Formula; Space group; System; Theory; Remark; Result
ferroelectric NbLiO3; R3c, #161; interstitial Au, at the chemical-potential limit giving the lowest formation energy, Δμ(Au) = 0 eV (elemental reference); r2SCAN with HSE06 band edges; "a lower state may be missing; an unsure finite-size correction; not checked against measurements"; formation energy with Fermi level at valence band top (charge +4) -5.82 eV
amorphous In-Ga-Zn oxide (In:Ga:Zn = 1:3:6); -; "Zn atom (bonded to 4 O; 3.52 Å from the defect) at an O vacancy (charge +2; the missing O was bonded to 2 Ga and 2 Zn; nearest metals Zn at 2.1 Å, Ga at 2.5 Å, Zn at 2.5 Å, Ga at 3.3 Å and Ga at 3.3 Å)"; LAK on r2SCAN geometries; "such values missed their lab check; a learned potential made the glass; includes a lasting rearrangement of the glass"; quadrupole coupling C_Q of ⁶⁷Zn 19.0 MHz
HfB2; P6/mmm; La migration by the vacancy mechanism, on Hf's site, paired with a vacancy of Hf; optB86b-vdW on r2SCAN geometries; "not checked against measurements; may not be converged with the cell's size"; solute-vacancy binding energy (positive if they attract) -0.06 eV
the gas-phase oxidative addition Mo(C6H6)(CO)2 + HCl → MoH(C6H6)Cl(CO)2; -; -; PBE0-D3(BJ)//ωB97X-D3(BJ); "the same calculation in ωB97M-V missed its lab check on activation energies; part of the path wasn't followed, so the barrier may be higher"; transition-state enthalpy at 298 K (relative to the separated reactants, singlet path) -67.0 kJ/mol